Simulation summary

At the LDA+U level, a sheet of CoBr2 (two layers, turned 180°, Br over a deeper Br) shows a maximum local spin moment of 2.567 μ_B.